Computed values

beta-Si3N4 (P63/m), Al on Si's site next to a vacancy of N, charge +1, spin 1/2, on the N site with 3 Si at a mean 1.73 Å, about Cs symmetry, nucleus: N with 3 Si at 1.69 to 1.76 Å, 1.69 Å from the atom with the most spin, mean of 2 alike, the lower in isotropic coupling's size of 2 such by r2SCAN on HSE06 geometries (remark: this charge is never the stable one; in a test radical the isotropic part was over 25% off the all-electron value) → isotropic ¹⁴N hyperfine coupling a 6.27 MHz, axial ¹⁴N hyperfine coupling b (A∥ = a + 2b) 1.51 MHz